Simulation summary

Q: What does r²SCAN give for v_Hf^{0} in GeHfPt (P31m) (calculated in a cell of 27 atoms)?
A: The average outward displacement of the defect's nearest neighbors is -0.025 Å and the maximum displacement of a host atom from its unrelaxed position is 0.548 Å.

Q: What does r²SCAN give for Pd_W^{0} in Mg2Pd9W (P4/mmm) (calculated in a cell of 48 atoms)?
A: The average outward displacement of the defect's nearest neighbors is 0.051 Å and the maximum displacement of a host atom from its unrelaxed position is 0.055 Å.

Task: estimate the r²SCAN result for v_Al^{0} (site 4 of 8) in Al8IrRh2 (P1) (calculated in a cell of 33 atoms).
Answer: average outward displacement of the defect's nearest neighbors -0.060 Å and maximum displacement of a host atom from its unrelaxed position 0.373 Å

Task: estimate the r²SCAN result for v_Zn^{0} in As2CdLa2O2Zn (P-4m2) (calculated in a cell of 32 atoms) (remark: doubtful: the result may have an error that comes from the set-up or the analysis).
Answer: average outward displacement of the defect's nearest neighbors -0.068 Å

Q: What does r2SCAN+rVV10 give for v_S^{0} (site 8 of 8) in NbS8Ta2W (P3m1) (calculated in a cell of 48 atoms)?
A: The average outward displacement of the defect's nearest neighbors is -0.029 Å and the maximum displacement of a host atom from its unrelaxed position is 0.065 Å.

Task: estimate the r²SCAN result for v_Hf^{0} (site 1 of 3) in Hf3N5NbTi (R3m) (calculated in a cell of 40 atoms).
Answer: average outward displacement of the defect's nearest neighbors 0.083 Å and maximum displacement of a host atom from its unrelaxed position 0.118 Å

Task: estimate the r2SCAN+D3(BJ) result for a neutral S vacancy (site 4 of 7) in Mo4S7Te (Cm) (24-atom cell).
Answer: average outward displacement of the defect's nearest neighbors -0.026 Å and maximum displacement of a host atom from its unrelaxed position 0.039 Å

Task: estimate the r²SCAN result for v_Ag^{0} (next to 8 Ag and 5 Cu) in Ag4Cu3 (I4mm) (calculated in a cell of 35 atoms).
Answer: average outward displacement of the defect's nearest neighbors -0.045 Å and maximum displacement of a host atom from its unrelaxed position 0.076 Å

Task: estimate the PBEsol result for v_Cu^{0} (16-fold site) in Cu5U (F-43m) (calculated in a cell of 24 atoms).
Answer: average outward displacement of the defect's nearest neighbors 0.003 Å and maximum displacement of a host atom from its unrelaxed position 0.061 Å

Task: estimate the r²SCAN result for a neutral Se-on-Te antisite in Rb2TeSe2 (Cc) (30-atom cell).
Answer: average outward displacement of the defect's nearest neighbors -0.052 Å and maximum displacement of a host atom from its unrelaxed position 0.088 Å

Task: estimate the r²SCAN result for Cu_Al^{0} in AlCuRh2 (P4/mmm) (calculated in a cell of 32 atoms).
Answer: average outward displacement of the defect's nearest neighbors 0.021 Å and maximum displacement of a host atom from its unrelaxed position 0.033 Å

Task: estimate the r²SCAN result for a neutral Ge vacancy in Ti3GeO8 (P-4m2) (48-atom cell).
Answer: average outward displacement of the defect's nearest neighbors 0.081 Å and maximum displacement of a host atom from its unrelaxed position 0.303 Å